DFT results

Hf3Ta2NbC6 (P-1), P substituting for C (next to 3 Hf, 2 Nb and 1 Ta), 1 in 12 by PBEsol → substitution energy 1.25 eV
Fe<sub>3</sub>Co<sub>5</sub> (P4mm, no. 99), Ni substitutional on Co (site 1 of 5), site fraction 1/20 by r2SCAN → substitution energy 0.27 eV